Simulation summary

* L12 Ir₃V: DFT-HSE06 formation energy -0.6 eV per atom
* CGe (P4₂/mnm, #136): DD-RSH-CAM calculated smallest direct gap 3.352 eV